DFT results

slab model of the monoclinic ZrO2 (-111) surface (P21/c, free-standing, 6 cation layers), without passivation, 1 Ce_Zr per 44 Å² cell, dopants in the first subsurface cation plane | PBEsol on r²SCAN+rVV10 geometries (remark: the same calculation in r2SCAN+rVV10 missed its lab check) | E_seg of Ce from mid-film, negative = favorable -0.035 eV per Ce